Relaxed structures from a DFT study of an adatom of Sc on free-standing monolayer 2H-MoSe2

They can include metastable forms and reference structures, such as a clean host or a free molecule. Learned potentials proposed many of the starting structures, and made any amorphous part.

A slab (Mo36ScSe72, charge +2, net moment 1 μB), relaxed in rev-vdW-DF2:
109
Lattice="19.8217 0 0 -9.9108 17.1661 0 0 0 19" pbc="T T F"
Se 3.306 1.912 6.997
Se 6.605 1.914 6.971
Se 9.911 1.913 6.956
Se 13.217 1.914 6.971
Se 16.515 1.912 6.997
Se -1.654 4.755 6.994
Se 1.654 4.755 6.994
Se 4.958 4.766 6.974
Se 8.26 4.772 6.956
Se 11.562 4.772 6.957
Se 14.864 4.766 6.974
Se -3.306 7.625 6.966
Se 0 7.616 6.973
Se 3.306 7.625 6.966
Se 6.611 7.63 6.961
Se 9.911 7.631 6.96
Se 13.211 7.63 6.961
Se -4.963 10.491 6.967
Se -1.655 10.488 6.961
Se 1.655 10.488 6.961
Se 4.963 10.491 6.967
Se 8.265 10.492 6.979
Se 11.556 10.492 6.979
Se -6.624 13.354 6.996
Se -3.317 13.358 6.97
Se 0 13.355 6.958
Se 3.317 13.358 6.97
Se 6.625 13.354 6.996
Se 9.911 13.354 7.012
Se -4.965 16.224 6.99
Se -1.654 16.218 6.959
Se 1.654 16.218 6.959
Se 4.966 16.224 6.99
Se 0 1.892 7.053
Se -8.268 16.217 7.053
Se 8.268 16.218 7.053
Mo 6.617 0.008 8.646
Mo 9.911 0.006 8.631
Mo 13.204 0.008 8.646
Mo 8.263 2.868 8.635
Mo 11.558 2.868 8.635
Mo 6.614 5.724 8.638
Mo 9.911 5.723 8.632
Mo 13.208 5.724 8.638
Mo -1.654 8.581 8.639
Mo 1.655 8.581 8.639
Mo 4.959 8.581 8.638
Mo 8.261 8.578 8.641
Mo 11.56 8.578 8.641
Mo 14.862 8.581 8.638
Mo -3.307 11.444 8.638
Mo 0 11.445 8.631
Mo 3.307 11.444 8.638
Mo -1.653 14.31 8.634
Mo 1.653 14.31 8.634
Mo 3.323 0.029 8.689
Mo 16.499 0.029 8.689
Mo 1.682 2.862 8.693
Mo 4.964 2.867 8.663
Mo 14.857 2.867 8.663
Mo 18.14 2.862 8.693
Mo 0 5.714 8.662
Mo 3.313 5.726 8.651
Mo 16.509 5.726 8.651
Mo 6.609 11.435 8.655
Mo 9.911 11.433 8.671
Mo 13.213 11.435 8.655
Mo -4.963 14.309 8.659
Mo 4.963 14.309 8.659
Mo 8.262 14.281 8.702
Mo 11.56 14.28 8.702
Mo -9.911 17.164 8.738
Se 6.632 1.915 10.321
Se 9.911 1.911 10.308
Se 13.19 1.915 10.321
Se -1.671 4.8 10.34
Se 1.671 4.8 10.34
Se 4.973 4.786 10.324
Se 8.266 4.772 10.31
Se 11.556 4.772 10.31
Se 14.848 4.786 10.325
Se -3.309 7.64 10.317
Se 0 7.639 10.318
Se 3.309 7.64 10.317
Se 6.609 7.627 10.313
Se 9.911 7.621 10.313
Se 13.212 7.627 10.313
Se -4.947 10.48 10.317
Se -1.65 10.493 10.308
Se 1.65 10.493 10.308
Se 4.947 10.48 10.317
Se 8.252 10.466 10.33
Se 11.569 10.466 10.33
Se -6.581 13.318 10.345
Se -3.294 13.349 10.315
Se 3.294 13.349 10.315
Se 6.581 13.318 10.345
Se 0 13.352 10.305
Se -4.913 16.215 10.334
Se -1.638 16.214 10.311
Se 1.638 16.214 10.311
Se 4.913 16.215 10.334
Se 3.341 1.931 10.365
Se 16.481 1.931 10.365
Se 0 1.97 10.383
Se 9.911 13.31 10.369
Se -8.185 16.182 10.375
Se 8.185 16.182 10.375
Sc 0.001 0.007 12.044

A slab (Mo36ScSe72, charge +1, net moment 2 μB), relaxed in rev-vdW-DF2:
109
Lattice="19.8217 0 0 -9.9108 17.1661 0 0 0 19" pbc="T T F"
Se 0 1.907 7.013
Se 3.306 1.909 6.976
Se 6.604 1.909 6.968
Se 9.911 1.909 6.958
Se 13.217 1.909 6.968
Se 16.515 1.909 6.976
Se -1.655 4.767 6.975
Se 1.655 4.767 6.975
Se 4.956 4.764 6.968
Se 8.259 4.768 6.956
Se 11.562 4.768 6.956
Se 14.866 4.764 6.968
Se -3.305 7.628 6.961
Se 0 7.622 6.968
Se 3.305 7.627 6.962
Se 6.609 7.628 6.958
Se 9.911 7.629 6.957
Se 13.213 7.628 6.958
Se -4.957 10.49 6.962
Se -1.653 10.489 6.961
Se 1.653 10.489 6.961
Se 4.957 10.49 6.962
Se 8.263 10.492 6.968
Se 11.559 10.492 6.968
Se -6.61 13.349 6.975
Se 6.61 13.349 6.975
Se 9.911 13.348 6.977
Se -3.31 13.354 6.968
Se 0 13.352 6.961
Se 3.31 13.354 6.968
Se -8.259 16.212 7.013
Se -4.955 16.215 6.975
Se -1.653 16.214 6.961
Se 1.652 16.214 6.961
Se 4.955 16.215 6.975
Se 8.259 16.212 7.013
Mo 6.614 0.002 8.642
Mo 9.911 0.002 8.633
Mo 13.207 0.002 8.641
Mo 8.261 2.864 8.633
Mo 11.56 2.864 8.633
Mo 0 5.718 8.648
Mo 3.309 5.726 8.642
Mo 6.611 5.722 8.634
Mo 9.911 5.722 8.629
Mo 13.21 5.722 8.633
Mo 16.512 5.726 8.642
Mo -1.654 8.583 8.636
Mo 1.654 8.583 8.636
Mo 4.958 8.581 8.634
Mo 8.261 8.579 8.634
Mo 11.561 8.579 8.634
Mo 14.864 8.581 8.633
Mo -3.304 11.442 8.636
Mo 0 11.444 8.633
Mo 3.305 11.442 8.636
Mo 6.606 11.437 8.642
Mo 13.216 11.436 8.642
Mo -4.959 14.307 8.648
Mo -1.651 14.306 8.636
Mo 1.651 14.306 8.635
Mo 4.959 14.306 8.648
Mo 0 0 8.678
Mo 3.324 0.015 8.664
Mo 16.497 0.016 8.663
Mo 1.675 2.871 8.664
Mo 4.957 2.862 8.651
Mo 14.864 2.862 8.651
Mo 18.145 2.87 8.664
Mo 9.911 11.441 8.652
Mo 8.262 14.279 8.664
Mo 11.56 14.279 8.664
Se 3.32 1.916 10.341
Se 6.621 1.911 10.315
Se 9.911 1.91 10.306
Se 13.201 1.911 10.314
Se 16.501 1.916 10.341
Se 0 1.953 10.345
Se -1.666 4.791 10.325
Se 1.666 4.792 10.326
Se 4.965 4.778 10.315
Se 8.263 4.771 10.306
Se 11.558 4.77 10.306
Se 14.856 4.778 10.314
Se -3.308 7.636 10.31
Se 0 7.635 10.311
Se 3.308 7.636 10.311
Se 6.61 7.628 10.307
Se 9.911 7.624 10.306
Se 13.212 7.627 10.306
Se -4.951 10.483 10.31
Se -1.65 10.491 10.308
Se 1.65 10.491 10.308
Se 4.951 10.483 10.31
Se 8.255 10.476 10.315
Se 11.566 10.476 10.315
Se -6.593 13.327 10.325
Se -3.298 13.348 10.311
Se 0 13.349 10.308
Se 3.298 13.348 10.311
Se 6.594 13.327 10.325
Se 9.911 13.332 10.341
Se -8.219 16.189 10.344
Se -4.928 16.212 10.325
Se -1.643 16.212 10.31
Se 1.643 16.212 10.31
Se 4.928 16.212 10.325
Se 8.218 16.189 10.345
Sc -0.001 -0.001 12.044

A slab (Mo36ScSe72, net moment 1 μB), relaxed in r2SCAN+rVV10:
109
Lattice="19.822 0 0 -9.911 17.1663 0 0 0 19" pbc="T T F"
Se 3.305 1.891 7.004
Se 6.606 1.904 6.991
Se 9.906 1.906 6.985
Se 13.204 1.907 6.991
Se 16.493 1.919 6.993
Se -1.66 4.779 6.978
Se 1.652 4.76 6.987
Se 4.954 4.757 6.992
Se 8.256 4.766 6.982
Se 11.558 4.768 6.981
Se 14.86 4.772 6.988
Se -3.303 7.633 6.977
Se 0.003 7.624 6.985
Se 3.306 7.626 6.981
Se 6.608 7.628 6.979
Se 9.909 7.629 6.978
Se 13.212 7.631 6.978
Se -4.947 10.487 6.977
Se -1.646 10.49 6.979
Se 1.658 10.49 6.979
Se 4.96 10.493 6.981
Se 8.264 10.496 6.988
Se 11.564 10.492 6.984
Se -6.595 13.342 6.996
Se -3.297 13.35 6.987
Se 0.006 13.35 6.983
Se 3.313 13.356 6.991
Se 6.62 13.364 6.997
Se 9.918 13.355 6.993
Se -8.212 16.188 6.997
Se -4.942 16.209 7.004
Se -1.646 16.209 6.985
Se 1.651 16.211 6.986
Se 4.945 16.215 6.988
Se -0.021 1.881 7.058
Se 8.272 16.252 7.063
Mo 8.258 2.862 8.644
Mo 11.553 2.864 8.642
Mo -3.303 5.735 8.641
Mo -0.004 5.718 8.646
Mo 3.304 5.724 8.643
Mo 6.608 5.723 8.64
Mo 9.909 5.723 8.637
Mo 13.206 5.728 8.638
Mo -4.954 8.584 8.635
Mo -1.651 8.585 8.636
Mo 1.656 8.584 8.637
Mo 4.96 8.583 8.637
Mo 8.259 8.581 8.638
Mo 11.56 8.582 8.637
Mo -6.595 11.428 8.641
Mo -3.297 11.44 8.639
Mo 0.006 11.441 8.638
Mo 3.307 11.442 8.64
Mo 6.609 11.443 8.643
Mo 9.918 11.444 8.65
Mo -1.644 14.301 8.643
Mo 1.652 14.304 8.644
Mo 0 17.164 8.643
Mo 16.441 0.041 8.669
Mo 1.675 2.875 8.659
Mo 4.958 2.851 8.656
Mo 14.846 2.87 8.653
Mo 18.096 2.908 8.656
Mo -8.246 14.282 8.661
Mo -4.94 14.296 8.654
Mo 4.959 14.313 8.654
Mo 8.276 14.286 8.663
Mo -9.793 17.103 8.691
Mo -6.584 17.155 8.679
Mo -3.285 17.164 8.651
Mo 3.293 17.16 8.65
Se 3.311 1.912 10.325
Se 6.618 1.907 10.309
Se 9.908 1.908 10.299
Se 13.193 1.911 10.305
Se 16.479 1.936 10.328
Se -0.022 1.957 10.311
Se -1.667 4.803 10.317
Se 1.658 4.786 10.309
Se 4.959 4.772 10.3
Se 8.259 4.772 10.297
Se 11.557 4.773 10.296
Se 14.854 4.787 10.298
Se -3.305 7.639 10.296
Se 0.002 7.633 10.293
Se 3.307 7.634 10.296
Se 6.608 7.63 10.296
Se 9.91 7.629 10.294
Se 13.213 7.633 10.293
Se -4.944 10.48 10.298
Se -1.645 10.488 10.295
Se 1.656 10.488 10.296
Se 4.957 10.487 10.297
Se 8.26 10.484 10.297
Se 11.57 10.48 10.299
Se -6.584 13.316 10.306
Se -3.288 13.339 10.304
Se 0.006 13.344 10.3
Se 3.303 13.346 10.3
Se 6.608 13.341 10.308
Se 9.918 13.333 10.324
Se -4.911 16.202 10.316
Se -1.637 16.205 10.305
Se 1.644 16.208 10.304
Se 4.92 16.208 10.328
Se 8.222 16.217 10.319
Se -8.155 16.15 10.388
Sc 0.032 0.033 12.023

A slab (Mo36ScSe72, net moment 3 μB), relaxed in rev-vdW-DF2:
109
Lattice="19.8217 0 0 -9.9108 17.1661 0 0 0 19" pbc="T T F"
Se 3.307 1.909 6.931
Se 6.605 1.909 6.931
Se 9.911 1.908 6.926
Se 13.218 1.909 6.931
Se 16.515 1.909 6.931
Se -1.652 4.762 6.939
Se 1.653 4.762 6.939
Se 4.955 4.765 6.931
Se 8.26 4.769 6.923
Se 11.562 4.769 6.923
Se 14.867 4.765 6.931
Se -3.302 7.628 6.928
Se 0 7.622 6.935
Se 3.303 7.628 6.928
Se 6.608 7.629 6.926
Se 9.911 7.629 6.923
Se 13.214 7.629 6.926
Se -4.955 10.491 6.928
Se -1.651 10.49 6.929
Se 1.652 10.49 6.929
Se 4.956 10.491 6.928
Se 8.262 10.492 6.931
Se 11.56 10.492 6.931
Se 9.911 13.348 6.931
Se -6.612 13.353 6.939
Se -3.309 13.355 6.934
Se 0 13.351 6.929
Se 3.31 13.355 6.935
Se 6.613 13.354 6.939
Se -4.96 16.216 6.939
Se -1.652 16.212 6.928
Se 1.653 16.212 6.928
Se 4.96 16.215 6.939
Se 0 1.891 6.978
Se -8.273 16.22 6.978
Se 8.273 16.22 6.978
Mo 3.317 0.025 8.62
Mo 6.613 0.002 8.604
Mo 9.911 0.001 8.599
Mo 13.209 0.002 8.604
Mo 16.505 0.024 8.62
Mo 1.68 2.859 8.62
Mo 4.956 2.861 8.609
Mo 8.261 2.864 8.599
Mo 11.561 2.864 8.599
Mo 14.866 2.861 8.609
Mo 18.143 2.859 8.62
Mo 0 5.717 8.612
Mo 3.309 5.726 8.604
Mo 6.611 5.722 8.599
Mo 9.911 5.722 8.596
Mo 13.211 5.722 8.599
Mo 16.513 5.725 8.604
Mo -4.956 8.582 8.599
Mo -1.652 8.584 8.602
Mo 1.653 8.584 8.603
Mo 4.957 8.582 8.599
Mo 8.261 8.58 8.599
Mo 11.561 8.58 8.599
Mo -3.303 11.443 8.602
Mo 0 11.444 8.602
Mo 3.303 11.443 8.603
Mo 6.607 11.438 8.604
Mo 9.911 11.444 8.61
Mo 13.216 11.438 8.604
Mo -4.959 14.307 8.612
Mo -1.65 14.305 8.602
Mo 1.651 14.305 8.603
Mo 4.96 14.307 8.612
Mo 8.274 14.282 8.621
Mo 11.549 14.281 8.62
Mo 0 0 8.669
Se 3.319 1.916 10.311
Se 6.616 1.91 10.277
Se 9.911 1.909 10.271
Se 13.206 1.91 10.277
Se 16.503 1.916 10.311
Se 0 1.955 10.337
Se -1.664 4.783 10.285
Se 1.665 4.783 10.285
Se 4.962 4.774 10.277
Se 8.262 4.77 10.271
Se 11.56 4.77 10.271
Se 14.86 4.774 10.277
Se -3.306 7.633 10.274
Se 0 7.632 10.277
Se 3.307 7.633 10.275
Se 6.609 7.628 10.271
Se 9.911 7.626 10.271
Se 13.213 7.628 10.271
Se -4.953 10.486 10.274
Se -1.65 10.491 10.276
Se 1.651 10.491 10.276
Se 4.954 10.486 10.275
Se 8.258 10.482 10.277
Se 11.565 10.482 10.277
Se -6.6 13.333 10.285
Se -3.301 13.35 10.276
Se 0 13.35 10.276
Se 3.301 13.35 10.277
Se 6.601 13.333 10.285
Se 9.912 13.334 10.311
Se -8.217 16.188 10.333
Se -4.936 16.216 10.285
Se -1.647 16.213 10.274
Se 1.647 16.213 10.274
Se 4.936 16.216 10.285
Se 8.217 16.189 10.334
Sc -9.909 17.164 12.077

A slab (Mo36ScSe72, charge -1), relaxed in rev-vdW-DF2:
109
Lattice="19.8217 0 0 -9.9108 17.1661 0 0 0 19" pbc="T T F"
Se 4.95 4.766 7.148
Se 8.259 4.765 7.14
Se 11.568 4.766 7.148
Se 6.603 7.633 7.14
Se 9.915 7.633 7.14
Se 8.259 10.498 7.149
Se 3.292 1.899 7.195
Se 6.602 1.899 7.159
Se 9.916 1.899 7.159
Se 13.227 1.9 7.194
Se 1.638 4.763 7.195
Se 14.88 4.762 7.195
Se -3.295 7.614 7.18
Se -0.008 7.614 7.18
Se 3.293 7.63 7.159
Se 13.225 7.63 7.159
Se -4.952 10.493 7.168
Se -1.652 10.485 7.174
Se 1.648 10.493 7.168
Se 4.951 10.5 7.16
Se 11.567 10.501 7.16
Se -6.616 13.368 7.18
Se -3.309 13.355 7.174
Se 0.005 13.355 7.174
Se 3.313 13.367 7.179
Se 6.606 13.368 7.196
Se 9.912 13.368 7.196
Se -4.973 16.214 7.18
Se -1.652 16.209 7.167
Se 1.67 16.214 7.179
Se 0.004 1.91 7.268
Se 16.515 1.91 7.268
Se -1.651 4.682 7.284
Se 8.26 16.208 7.267
Se -8.334 16.257 7.283
Se 5.031 16.257 7.283
Mo 4.967 2.871 8.837
Mo 8.259 2.861 8.819
Mo 11.551 2.871 8.836
Mo 3.317 5.728 8.837
Mo 6.61 5.725 8.812
Mo 9.908 5.725 8.812
Mo 13.201 5.728 8.837
Mo -4.95 8.587 8.841
Mo 1.646 8.587 8.841
Mo 4.954 8.584 8.82
Mo 8.259 8.581 8.812
Mo 11.564 8.584 8.819
Mo -6.602 11.448 8.841
Mo -3.303 11.445 8.842
Mo -0.001 11.445 8.842
Mo 3.298 11.448 8.841
Mo 6.61 11.431 8.837
Mo 9.909 11.431 8.837
Mo -1.652 14.305 8.842
Mo -3.304 17.16 8.841
Mo 0 17.16 8.84
Mo 3.327 0.007 8.88
Mo 13.191 0.007 8.88
Mo 1.7 2.888 8.894
Mo 14.819 2.888 8.894
Mo 0.017 5.739 8.881
Mo 16.502 5.739 8.88
Mo -1.652 8.582 8.854
Mo -4.957 14.307 8.854
Mo 1.653 14.307 8.853
Mo 4.949 14.283 8.88
Mo 8.259 14.253 8.896
Mo 11.569 14.283 8.88
Mo 16.618 0.056 8.961
Mo 19.722 0.057 8.961
Mo 18.171 2.748 8.962
Se 3.368 1.914 10.544
Se 6.622 1.912 10.501
Se 9.897 1.912 10.501
Se 13.15 1.914 10.543
Se -1.652 4.762 10.543
Se 1.689 4.821 10.543
Se 4.977 4.782 10.504
Se 8.259 4.773 10.484
Se 11.541 4.781 10.504
Se 14.829 4.821 10.543
Se 3.314 7.64 10.502
Se 6.61 7.628 10.484
Se 9.908 7.628 10.484
Se 13.204 7.64 10.501
Se -3.306 7.652 10.538
Se 0.002 7.652 10.539
Se -4.954 10.492 10.514
Se -1.652 10.496 10.517
Se 1.651 10.492 10.514
Se 4.952 10.477 10.502
Se 8.259 10.466 10.505
Se 11.566 10.477 10.502
Se -6.589 13.339 10.538
Se -3.3 13.35 10.517
Se 3.286 13.339 10.538
Se 6.58 13.294 10.544
Se 9.938 13.295 10.544
Se -0.004 13.35 10.517
Se -8.265 16.217 10.543
Se -4.935 16.204 10.538
Se -1.652 16.212 10.514
Se 1.631 16.204 10.538
Se 4.961 16.217 10.542
Se 0.217 2.032 10.781
Se 16.302 2.032 10.78
Se 8.259 15.965 10.781
Sc 18.17 0.956 11.86
